WC run on Hf2ZrCr2N5 in I4/mmm (remark: doubtful: it includes the strain energy of another functional's geometry) finished: formation energy per atom = -1.34 eV/atom
revTPSS run on Sc4InB2N7 in Cm, no. 8 (remark: doubtful: it includes the strain energy of another functional's geometry) finished: formation energy per atom = -0.97 eV/atom
PBE run on ScCoNi2 in R-3m, no. 166 finished: formation energy per atom = -0.28 eV/atom
LDA run on ScBN2 in C2/m, no. 12 finished: formation energy per atom = -1.51 eV/atom
PBEsol run on BaSrPd4Bi4 in C2/m, no. 12 (remark: doubtful: it includes the strain energy of another functional's geometry) finished: formation energy per atom = -0.60 eV/atom
PET-MAD-S 1.6 (machine-learned potential) run on B2 lead monoselenide (remark: doubtful: it includes the strain energy of another functional's geometry) finished: formation energy per atom = -0.42 eV/atom [experiment: PbSe (Fm-3m): formation enthalpy = -102.9 kJ/mol (298 K)]
r2SCAN run on C5Si3 in P3m1, no. 156 (remark: doubtful: it includes the strain energy of another functional's geometry) finished: formation energy per atom = 0.52 eV/atom
PBE run on GeSiO4 in P-3m1 finished: formation energy per atom = -2.08 eV/atom
PBE run on W2Ta2Se7Te in P3m1 (remark: doubtful: it includes the strain energy of another functional's geometry) finished: formation energy per atom = -0.61 eV/atom
MACE-MPA-0 (machine-learned potential) run on AuSbP2O7 in C2 finished: formation energy per atom = -1.72 eV/atom
SevenNet-l3i5 (machine-learned potential) run on Cd3Zn5S8 in P3m1, no. 156 finished: formation energy per atom = -0.72 eV/atom
optB86b-vdW run on SnZnO2 in P3m1 (remark: doubtful: it includes the strain energy of another functional's geometry) finished: formation energy per atom = -1.30 eV/atom